DFT results

crystal; symmetry; case; method; local magnetic moment on Mn [μB]; local magnetic moment on H [μB]
iridium; Fm-3m, cubic; pair of substitutional manganese (replacing iridium) and interstitial hydrogen atoms, supercell of 108 sites, pair distance 3.28 Å, 3 shared host neighbours, H with 6 neighbouring Ir; r2SCAN; 3.57; 0.00